Calculated properties

| Crystal | Space group | Case | Functional | Remark | ⁹¹Zr isotropic hyperfine coupling constant [MHz] |
|---|---|---|---|---|---|
| monoclinic ZrO2 | P21/c | N on O's site, charge +2, spin 1/2, on the O site with 3 Zr at a mean 2.09 Å, about C1 symmetry, nucleus: Zr with 6 O at 2.06 to 2.27 Å and 1 N at 2.26 Å, 2.26 Å from the atom with the most spin | DD-PBE0 on HSE06 geometries | the isotropic part is numerically unsure by about 3 MHz; the isotropic part lacks core polarization | 8.45 |
| HZO (HfZrO4) | Pc, monoclinic | Al_Zr, polar orthorhombic phase, Hf and Zr in alternate (001) planes, charge +1, spin 1, about C1 symmetry, nucleus: Zr with 7 O at 2.00 to 2.51 Å, 2.51 Å from the atom with the most spin | PBEsol on HSE06 geometries | a lower, rearranged state exists; the isotropic part is numerically unsure by about 3 MHz; the isotropic part lacks core polarization | 3.02 |